BeSiP2 [#122] by r2SCAN → polaron mass for holes 0.44 m_0
CaPd3Pt2 [#191] by r2SCAN → EFG tensor eigenvalue V_zz for Pd -0.58 ×10²¹ V/m², EFG asymmetry (Pd) 0.52